Computed values

With r²SCAN, we obtain for MoSi2-type Ti2Zn a phonon free energy at 50 K of 34 meV per atom, a phonon free energy at 100 K of 32 meV per atom, a phonon free energy at 200 K of 15 meV per atom, a phonon free energy at 298 K of -11 meV per atom, a phonon free energy at 600 K of -136 meV per atom and a phonon free energy at 1000 K of -360 meV per atom.
Calculations on AgNi2O6Te (#1) with r2SCAN+U yield a phonon free energy at 50 K of 64 meV per atom, a phonon free energy at 100 K of 62 meV per atom, a phonon free energy at 200 K of 53 meV per atom, a phonon free energy at 298 K of 37 meV per atom, a phonon free energy at 600 K of -51 meV per atom and a phonon free energy at 1000 K of -223 meV per atom.